Calculated properties

compound  system  method  remark  result
InGaZnO4 (R3m) with Zr on 11.1% of the Zn sites (1.4×10²¹ cm⁻³)  crystal with Ga and Zn in separate layers, periodic array of neutral dopants, at the undoped r2SCAN lattice  DFT (r2SCAN)  not checked against measurements  average linear lattice strain if the cell were allowed to relax 0.728 %; Δc/c upon cell relaxation 1.132 %; strain normal to the c axis if the cell were allowed to relax 0.525 %; linear lattice strain per unit dopant concentration 5.34 Å³; calculated lattice-strain component of ΔEg upon doping -0.094 eV
P63mc GaN containing 2.7×10²¹ cm⁻³ of Se_N substitutional defects (6.25% of N sites)  periodic arrangement of neutral dopant atoms, cell size and shape as in the undoped r2SCAN bulk  DFT (r2SCAN)  not checked against measurements  average linear lattice strain if the cell were allowed to relax 1.758 %; Δc/c upon cell relaxation 2.146 %; strain normal to the c axis if the cell were allowed to relax 1.563 %; linear lattice strain per unit dopant concentration 6.40 Å³; calculated lattice-strain component of ΔEg upon doping -0.373 eV
P63mc ZnO containing 1.2×10²¹ cm⁻³ of Hf_Zn substitutional defects (2.78% of Zn sites)  periodic arrangement of neutral dopant atoms, cell size and shape as in the undoped r2SCAN bulk  DFT (r2SCAN)  not checked against measurements  average linear lattice strain if the cell were allowed to relax 0.541 %; Δc/c upon cell relaxation 0.413 %; strain normal to the c axis if the cell were allowed to relax 0.605 %; linear lattice strain per unit dopant concentration 4.60 Å³; calculated lattice-strain component of ΔEg upon doping -0.022 eV
InGaZnO4 (R3m) with H on 6.25% of the O sites (3.1×10²¹ cm⁻³)  crystal with Ga and Zn in separate layers, periodic array of neutral dopants, site beside 1 Ga and 3 Zn, at the undoped r2SCAN lattice  DFT (r2SCAN)  not checked against measurements  average linear lattice strain if the cell were allowed to relax 0.302 %; Δc/c upon cell relaxation 1.054 %; strain normal to the c axis if the cell were allowed to relax -0.074 %; linear lattice strain per unit dopant concentration 0.98 Å³; calculated lattice-strain component of ΔEg upon doping -0.054 eV
F-43m phase of InP with Bi-for-P substitution at 6.25% of the P positions (doping level 1.2×10²¹ cm⁻³)  periodically repeated neutral impurities, r2SCAN+rVV10 lattice of the pure host  DFT (r2SCAN)  not checked against measurements  average linear lattice strain if the cell were allowed to relax 0.827 %; linear lattice strain per unit dopant concentration 6.75 Å³; calculated lattice-strain component of ΔEg upon doping -0.145 eV
2H-WSe2 (P63/mmc) substitutionally doped with phosphorus to 5.0×10²⁰ cm⁻³ (1.56% of the selenium sites)  bulk layered material, neutral dopants in a periodic supercell, r2SCAN+rVV10 lattice constants of the pristine host  r2SCAN+rVV10  not checked against measurements; rough, as the carriers share unlike valleys  average linear lattice strain if the cell were allowed to relax -0.143 %; Δc/c upon cell relaxation -0.589 %; strain normal to the c axis if the cell were allowed to relax 0.080 %; linear lattice strain per unit dopant concentration -2.83 Å³; calculated lattice-strain component of ΔEg upon doping -0.029 eV
tellurium-doped silicon (Fd-3m) with a substitutional dopant concentration of 3.9×10²⁰ cm⁻³ (0.781 at.%)  periodic arrangement of neutral dopant atoms, cell size and shape as in the undoped r2SCAN bulk  DFT (r2SCAN)  -  average linear lattice strain if the cell were allowed to relax 0.129 %; linear lattice strain per unit dopant concentration 3.33 Å³
In2O3:Cl (Ia-3, [Cl] = 9.5×10²⁰ cm⁻³, 2.08% of O sites)  periodic arrangement of neutral dopant atoms, cell size and shape as in the undoped r2SCAN bulk  DFT (r2SCAN)  not checked against measurements  average linear lattice strain if the cell were allowed to relax 0.551 %; linear lattice strain per unit dopant concentration 5.77 Å³; calculated lattice-strain component of ΔEg upon doping -0.094 eV
3C-SiC (space group F-43m) with 0.926% of the Si atoms replaced by Sb (4.5×10²⁰ cm⁻³)  periodic arrangement of neutral dopant atoms, cell size and shape as in the undoped r2SCAN bulk  DFT (r2SCAN)  not checked against measurements  average linear lattice strain if the cell were allowed to relax 0.127 %; linear lattice strain per unit dopant concentration 2.85 Å³; calculated lattice-strain component of ΔEg upon doping 0.002 eV
SiGe (F-43m) with Al on 3.12% of the Ge sites (7.3×10²⁰ cm⁻³)  ordered alloy, periodic array of neutral dopants, at the undoped r2SCAN lattice  DFT (r2SCAN)  not checked against measurements  average linear lattice strain if the cell were allowed to relax 0.086 %; linear lattice strain per unit dopant concentration 1.18 Å³; calculated lattice-strain component of ΔEg upon doping 0.004 eV
GaAs:Si (F-43m, N_Si = 6.9×10²⁰ cm⁻³, 3.12% of As sites)  periodic arrangement of neutral dopant atoms, cell size and shape as in the undoped r2SCAN bulk  DFT (r2SCAN)  -  average linear lattice strain if the cell were allowed to relax -0.032 %; linear lattice strain per unit dopant concentration -0.47 Å³
As-doped Si (Fd-3m, 3.12 at.% substitutional As, 1.5×10²¹ cm⁻³)  periodic arrangement of neutral dopant atoms, cell size and shape as in the undoped r2SCAN bulk  DFT (r2SCAN)  -  average linear lattice strain if the cell were allowed to relax 0.003 %; linear lattice strain per unit dopant concentration 0.02 Å³
SnO2 (P42/mnm) at a substitutional W doping level of 8.6×10²⁰/cm³ (3.12% of Sn positions)  periodic arrangement of neutral dopant atoms, cell size and shape as in the undoped r2SCAN bulk  DFT (r2SCAN)  not checked against measurements  average linear lattice strain if the cell were allowed to relax 0.130 %; Δc/c upon cell relaxation 0.297 %; strain normal to the c axis if the cell were allowed to relax 0.046 %; linear lattice strain per unit dopant concentration 1.50 Å³; calculated lattice-strain component of ΔEg upon doping -0.052 eV
2H-WS2 (P63/mmc) substitutionally doped with tantalum to 7.7×10²⁰ cm⁻³ (4.17% of the tungsten sites)  bulk layered material, neutral dopants in a periodic supercell, r2SCAN+rVV10 lattice constants of the pristine host  r2SCAN+rVV10  not checked against measurements  average linear lattice strain if the cell were allowed to relax -0.068 %; Δc/c upon cell relaxation -0.827 %; strain normal to the c axis if the cell were allowed to relax 0.311 %; linear lattice strain per unit dopant concentration -0.89 Å³; calculated lattice-strain component of ΔEg upon doping -0.047 eV
SnO2 (P42/mnm) at a substitutional Si doping level of 8.6×10²⁰/cm³ (3.12% of Sn positions)  periodic arrangement of neutral dopant atoms, cell size and shape as in the undoped r2SCAN bulk  DFT (r2SCAN)  not checked against measurements  average linear lattice strain if the cell were allowed to relax -0.398 %; Δc/c upon cell relaxation -0.500 %; strain normal to the c axis if the cell were allowed to relax -0.347 %; linear lattice strain per unit dopant concentration -4.62 Å³; calculated lattice-strain component of ΔEg upon doping 0.143 eV
2H-MoS2 (P63/mmc) substitutionally doped with vanadium to 7.7×10²⁰ cm⁻³ (4.17% of the molybdenum sites)  bulk layered material, neutral dopants in a periodic supercell, r2SCAN+rVV10 lattice constants of the pristine host  r2SCAN+rVV10  not checked against measurements  average linear lattice strain if the cell were allowed to relax -0.219 %; Δc/c upon cell relaxation -0.890 %; strain normal to the c axis if the cell were allowed to relax 0.116 %; linear lattice strain per unit dopant concentration -2.85 Å³; calculated lattice-strain component of ΔEg upon doping -0.050 eV